{"compound": "a-InZnO (In:Zn = 2:1)", "system": "In atom (bonded to 5 O; 3.68 Å from the defect) at an O vacancy (charge 0; the missing O was bonded to 3 In and 1 Zn; nearest metals In at 2.0 Å, In at 2.1 Å, In at 2.5 Å, Zn at 2.8 Å and In at 3.0 Å)", "method": "HSE06 on r2SCAN geometries", "remark": "such values missed their lab check, which had only other elements; a learned potential made the glass; it may ionize in a larger cell", "¹¹⁵In NQCC (C_Q) [MHz]": 201}
{"compound": "a-In–Ga–Zn–O with cation ratio In:Ga:Zn = 3:2:1", "system": "In atom (bonded to 6 O; 3.63 Å from the defect) at interstitial H (charge -1; as H on metal; nearest metals In at 1.8 Å, Zn at 2.1 Å, Ga at 2.7 Å, Zn at 3.1 Å and Ga at 3.5 Å)", "method": "DFT-r2SCAN", "remark": "such values missed their lab check, which had only other elements; a learned potential made the glass; usually not the lowest form at this charge; the sign means little, as η is near 1", "¹¹⁵In NQCC (C_Q) [MHz]": 150, "EFG asymmetry parameter η": 0.96}
{"compound": "a-InZnO (In:Zn = 5:1)", "system": "In atom (bonded to 6 O; 3.26 Å from the defect) at interstitial H (charge -1; as a hydroxyl; nearest metals Zn at 2.5 Å, In at 2.7 Å, In at 2.9 Å, In at 2.9 Å and In at 3.1 Å)", "method": "LAK on r2SCAN geometries", "remark": "such values missed their lab check, which had only other elements; a learned potential made the glass; it may ionize in a larger cell; metals trap two of the electrons, and in HSE06 such forms are almost never as stable as charge +1; includes a lasting rearrangement of the glass", "¹¹⁵In NQCC (C_Q) [MHz]": -213}